Computed values

| compound | space group | functional | G_VRH [GPa] | polycrystalline Young's modulus (Hill) [GPa] | Poisson's ratio (Hill) | longitudinal sound velocity vl (polycrystalline) [km/s] | isotropic aggregate VS [km/s] | Debye temperature derived from elastic moduli [K] |
|---|---|---|---|---|---|---|---|---|
| W2IrNi | Pmm2 | SevenNet-l3i5 (machine-learned potential) | 69.71 | 193.5 | 0.388 | 4.612 | 1.975 | 273.3 |